DFT results

rhombohedral ZnSiN<sub>2</sub> in R3m, No. 160, biaxial ε<sub>∥</sub> = +0.75%, (0001) plane / r2SCAN+D4 / hole mass (harmonic mean over directions): 0.673 m_e / energy relative to the unstrained cell: 1.470 meV/atom / mean in-plane stress, positive in tension: 3.228 GPa